Computed values

substitutional S at the Σ5(210)[001] symmetric tilt grain boundary in fcc Cu (uniaxial tensile strain along the GB normal at 0 K with fixed transverse dimensions, one sulfur atom per 0.14 nm² of GB, bicrystal of 30 sites, 3.6 Å wide at its narrowest, 12 Å between GBs) was studied in DFT-r2SCAN (remark: less sure, as a step didn't converge; a rearranged structure's, as it gave way in part first, so it may depend much on the loading steps), where its average lateral stress at the peak of the normal stress, tension taken as positive equals 7.3 GPa and its τ on the boundary plane at the highest normal stress equals 0.0 GPa.
a perfect crystal of L12 Al3Sc (uniaxial tension normal to (111) at 0 K, lateral lattice fixed, no shear, minimal cell (slip suppressed)) was studied in DFT-r2SCAN, where its average lateral stress at the peak of the normal stress, tension taken as positive equals 3.6 GPa.